First-principles data

## GaMo2B in #194, neutral V_Mo center, 32 atoms/cell
DFT-r2SCAN results
mean radial shift ⟨Δr⟩ of the defect's first neighbours (negative if inward): -0.221 Å
maximum atomic displacement in the host lattice: 0.222 Å

## In2PdPtBa in #129, neutral V_In center (4-fold site), 30 atoms/cell
DFT-r2SCAN results
mean radial shift ⟨Δr⟩ of the defect's first neighbours (negative if inward): 0.141 Å
maximum atomic displacement in the host lattice: 0.149 Å

## Ga3Al3PAs5 in Pm, neutral Al vacancy (site 3 of 3), 24-atom cell
DFT-r2SCAN results
mean radial shift ⟨Δr⟩ of the defect's first neighbours (negative if inward): -0.047 Å
maximum atomic displacement in the host lattice: 0.127 Å

## Al6Cd4O12Te in #217, neutral V_Cd center, 46 atoms/cell
DFT-r2SCAN results
mean radial shift ⟨Δr⟩ of the defect's first neighbours (negative if inward): 0.116 Å
maximum atomic displacement in the host lattice: 0.162 Å

## ordered Hf0.25Zr0.75Bi in #59, neutral Hf_Zr center (next to 6 Bi, 2 Hf and 2 Zr), 32 atoms/cell
DFT-r2SCAN results
mean radial shift ⟨Δr⟩ of the defect's first neighbours (negative if inward): -0.007 Å
maximum atomic displacement in the host lattice: 0.014 Å

## AgSbSe3 in #12, neutral V_Sb center, 30 atoms/cell
DFT-r2SCAN results
mean radial shift ⟨Δr⟩ of the defect's first neighbours (negative if inward): 0.059 Å
maximum atomic displacement in the host lattice: 0.207 Å

## WTaC in #164, neutral V_C center (next to 6 Ta), 48 atoms/cell
DFT-r2SCAN results
mean radial shift ⟨Δr⟩ of the defect's first neighbours (negative if inward): 0.015 Å
maximum atomic displacement in the host lattice: 0.017 Å

## Pt4Yb3 in #148, neutral V_Pt center (site 1 of 3), 28 atoms/cell
DFT-r2SCAN results
mean radial shift ⟨Δr⟩ of the defect's first neighbours (negative if inward): -0.021 Å
maximum atomic displacement in the host lattice: 0.059 Å

## ReW2NbSe8 in #44, neutral Re_W center, 24 atoms/cell
r²SCAN+D3(BJ) results
mean radial shift ⟨Δr⟩ of the defect's first neighbours (negative if inward): -0.011 Å
maximum atomic displacement in the host lattice: 0.092 Å

## Al2Fe6B in #189, neutral V_Fe center (13-fold site), 27 atoms/cell
DFT-r2SCAN results
mean radial shift ⟨Δr⟩ of the defect's first neighbours (negative if inward): -0.024 Å
maximum atomic displacement in the host lattice: 0.116 Å

## RbCaCl3 in R3c, neutral Ca vacancy, 40-atom cell
DFT-r2SCAN results
mean radial shift ⟨Δr⟩ of the defect's first neighbours (negative if inward): -0.102 Å
maximum atomic displacement in the host lattice: 0.445 Å

## SnPdPtRh in #47, neutral V_Pt center, 32 atoms/cell
DFT-r2SCAN results
mean radial shift ⟨Δr⟩ of the defect's first neighbours (negative if inward): -0.040 Å
maximum atomic displacement in the host lattice: 0.089 Å